* dried a-SiO<sub>2</sub> substrate with strained Si exposed at the surface and free OH at 1.4 groups/nm², PCl3 adsorbed, 1.45 nm² supercell: transition-state theory on r²SCAN+rVV10 (remark: not checked against measurements; one patch of a glass that a learned potential made; the slab has a lower form) E<sub>a</sub>(molecular desorption, 250 °C) in the Arrhenius rate law 0.48 eV, log10(ν<sub>des</sub> / s⁻¹) for desorption of the intact molecule at 250 °C 16.1, base-10 logarithm of the rate constant for desorption of the intact molecule in s⁻¹ at 150 °C 10.3, base-10 logarithm of the rate constant for desorption of the intact molecule in s⁻¹ at 250 °C 11.4, base-10 logarithm of the rate constant for desorption of the intact molecule in s⁻¹ at 350 °C 12.1, base-10 logarithm of the rate constant for desorption of the intact molecule in s⁻¹ at 450 °C 12.6